Calculated properties

lithium barium strontium antimonide Li2BaSrSb2 (#164) by PET-OMAD-S+D3(BJ) (machine-learned potential) -> bulk modulus K 34 GPa
Ni-Ag-Au-In compound Ni3AgAu2In6 (#148), (0001) in-plane biaxial strain of +4.5% by vdW-DF3-opt1 -> density of states N(E) averaged over approximately EF ± 0.4 eV 0.490 states/eV per atom
Al3B2As5 (R3m), +1.2% biaxial strain in the (10-10) plane by DFT (r2SCAN) -> strain energy 3.467 meV per atom, half-trace of the in-plane stress tensor (compression negative) 2.370 GPa
Ba-Pd-Ni-Al compound BaPdNiAl (#160) by hybrid DFT (HSE06) -> E_form -0.56 eV per atom
AuAg3 (I4/mmm), -2% biaxial strain in the (001) plane by DFT (r2SCAN) -> strain perpendicular to the (001) plane 2.961 %
Sr2SSe (#123) by DFT (LDA) -> E_form -2.36 eV per atom
CdZn3O4 (P-4m2) by PET-OMat-S (machine-learned potential) -> softest optical mode frequency at q = 0 (negative if unstable) 67.07 1/cm
SnPb3S3Se (#160) by PET-MAD-S 1.6 (machine-learned potential) -> V/N 27.0 Å^3/atom